The reaction O-H* + HfCpCl3 → O-Hf(C5H5)Cl2* + HCl (HfCpCl3 = trichloro(cyclopentadienyl)hafnium) at a full inhibitor layer of acetic acid (bound by AcOH + OH* → C2H3O2* + H2O; 3.4 per nm²) on a-SiO2 slab with 4.1 surface OH per nm² (simulation cell cross-section 1.45 nm²) was studied in HSE06-D3(BJ)//r2SCAN+rVV10 (remark: not checked against measurements; one patch of a glass that a learned potential made; the slab has a lower form), where its reaction energy (from the separated reactants to the adsorbed products) equals 0.70 eV.
Within r2SCAN+rVV10//rev-vdW-DF2, scission of a ring bond in cyclo[CCH(O)CH2CH2CCHCH2CH]*, yielding CCHCH2CHCCH2CH2CHO*, on Ir(111) (remark: not checked against measurements) is found to have a reaction energy (each species adsorbed separately) of -0.24 eV.
The reaction Mo(NMe2)4 → Mo(NMe2)3* + NMe2* (Mo(NMe2)4 = tetrakis(dimethylamido)molybdenum) on bare TiN(100) slab (simulation cell cross-section 1.16 nm²) was studied in RPBE//r2SCAN+rVV10 (remark: not checked against measurements), where its reaction energy (from the separated reactants to the adsorbed products) equals 0.61 eV.
the reaction Rh(acac)(CO)2* → Rh(CO)2* + acac* on Al/Rh-terminated RhAl(110) (acac: acetylacetonate) was studied in optB88-vdW//rev-vdW-DF2 (remark: this method puts whole depositions too far uphill), where its reaction energy (each species adsorbed separately) equals -0.74 eV.
Within r2SCAN+rVV10, the reaction O-H* + MoO2Cl2 → O-MoO2Cl* + HCl on wz-CoO(0001) with 5.7 bridging OH nm⁻², as a model of the native oxide on cobalt (simulation cell cross-section 1.40 nm²) (remark: not checked against measurements; other bonds change too) is found to have a reaction energy (from the separated reactants to the separated products) of -1.49 eV.
dissociation of adsorbed HCHO into HCO* and H* on Si-terminated t-MoSi2(112) (tetragonal) was studied in RPBE//rev-vdW-DF2 (remark: not checked against measurements), where its reaction energy (each species adsorbed separately) equals 0.29 eV.
HCO(ads) → CO(ads) + H(ads) on the Pt(111) surface was studied in RPBE//rev-vdW-DF2 (remark: not checked against measurements), where its reaction energy (each species adsorbed separately) equals -0.85 eV.
Within ωB97M-V//r2SCAN+rVV10, the reaction Hf(OiPr)4 → Hf(OiPr)3* + OiPr* (Hf(OiPr)4 = tetraisopropoxohafnium) on a-Ta2O5 slab with 4.7 surface OH per nm² (simulation cell cross-section 1.27 nm²) (remark: not checked against measurements; one patch of a glass that a learned potential made; the slab has a lower form) is found to have a reaction energy (from the separated reactants to the adsorbed products) of -3.28 eV.
The ligand transfer F* + Hhfac → hfac* + HF, which hands hfac to a top In atom (originally bonded to 6 F) on InF3(01-12) (1.17 nm² cell) was studied in ωB97M-V//r2SCAN+rVV10 (remark: not checked against measurements; the product has a lower form), where its reaction energy (from the separated reactants to the separated products) equals 0.42 eV and its desorption energy of the gaseous product equals 1.12 eV.
the reaction Ru(Cp)* → Ru(cyclo[CCHCHCHCH])* + H* on Ru(0001) precovered with 3.9 O per nm² (1.02 nm² cell) was studied in RPBE//rev-vdW-DF2 (remark: this method puts whole depositions too far uphill), where its reaction energy (each species adsorbed separately) equals 1.35 eV.
The reaction Si-OH + H2O → Si-OH + H2O of one molecule with one Si-OH bond in amorphous SiO2 with one OH group per six Si atoms (Si36O75H6 model) (for cleavage of one typical Si–O bond of length 1.61 Å, Si center bound to 4 O, departing O bound to 1 H and 1 Si, Si–O–H angle 127°) was studied in PBE0-D3(BJ) on r2SCAN+rVV10 geometries (remark: the same calculation in r2SCAN+rVV10 missed its lab check on reaction energies; the glass is a bond-switching model; an exchange, so it measures only a rearrangement of the glass), where its reaction energy (from the free gas and the empty glass, with the by-product removed to the gas, negative if favourable) equals -0.01 eV.
Within r2SCAN+rVV10//rev-vdW-DF2, the reaction MoO2(NH3)Br* → MoO2(NH3)* + Br* on Mo/N-terminated β-Mo2N(001) (remark: this method puts whole depositions too far uphill) is found to have a reaction energy (each species adsorbed separately) of -0.55 eV.
SiCl2N(CH3)2* dissociation to N(CH3)2* + SiCl2* on Si-terminated TiSi2 (C54) (111) was studied in rev-vdW-DF2 (remark: not checked against measurements), where its reaction energy (each species adsorbed separately) equals 0.39 eV.
The reaction SiCl2(g) → SiCl2* (addition to dangling bonds; one Si atom bonds to the bare site) at a bare Si atom on otherwise H-terminated 4H-SiC(11-20) (neighbouring C site occupied by H, cell area 1.07 nm²) was studied in ωB97M-V//r2SCAN+rVV10 with a CCSD(T) cluster correction (remark: not checked against measurements), where its reaction energy (from the separated reactants to the product) equals -1.76 eV.
the reaction (MeCp)* + O* → cyclo[C(CH2)CHCHCHCH]* + OH* on Rh(111) was studied in rev-vdW-DF2 (remark: not checked against measurements), where its reaction energy (each species adsorbed separately) equals -0.13 eV.
Within RPBE//rev-vdW-DF2, the reaction HCO* → CH* + O* on Al-terminated RuAl(100) (remark: not checked against measurements) is found to have a reaction energy (each species adsorbed separately) of -0.57 eV.